Simulation summary

crystal; symmetry; system; functional; result
Pb4Cd2TeSSe4; C2; -1.6% biaxial strain in the (100) plane; HSE06; calculated direct gap E_g,dir 0.974 eV
Pb₃O₄; Pbam; -; HSE06; "calculated direct gap E_g,dir 2.596 eV; median optical transition energy 6.639 eV"